Simulation summary

Q: What does BEEF-vdW on rescaled rev-vdW-DF2 geometries give for As in place of one Co atom 3.0 Å below the Co/Si-terminated CoSi(100) surface (remark: the same calculation in rev-vdW-DF2 missed its lab check on pure metals; the clean slab may be magnetic; metastable, as a structure with a displaced host atom lies over 1 eV lower)?
A: The substitution energy (As taken from gaseous AsH3 minus 3/2 H2, Co returned to ferromagnetic solid Co) is 2.95 eV.

Task: estimate the r²SCAN+rVV10 on rescaled rev-vdW-DF2 geometries result for phosphorus replacing one aluminum atom in the outermost layer of the (111) surface of Al$_{3}$Sc terminated by aluminum and scandium (remark: the same calculation in rev-vdW-DF2 missed its lab check on pure metals).
Answer: substitution energy (P taken from gaseous PH3 minus 3/2 H2, Al returned to solid Al) -0.93 eV and segregation energy (from the like site 4.9 Å deep, negative if this site is favored) -0.80 eV

Task: estimate the rev-vdW-DF2 result for B in place of one N atom in the top plane of the TiN(100) surface (remark: this method missed its lab check on pure metals).
Answer: substitution energy (B taken from gaseous BH3 minus 3/2 H2, N returned to gaseous NH3 minus 3/2 H2) 0.79 eV and segregation energy (from the like site 4.3 Å deep, negative if this site is favored) 0.02 eV

Task: estimate the r²SCAN+rVV10 on rescaled rev-vdW-DF2 geometries result for CuAl$_{2}$(001) (θ phase, Al termination) with W on one top-plane Al site (remark: the same calculation in rev-vdW-DF2 missed its lab check on pure metals).
Answer: substitution energy (W taken from solid W, Al returned to solid Al) 1.97 eV and segregation energy (from the like site 4.7 Å deep, negative if this site is favored) 0.78 eV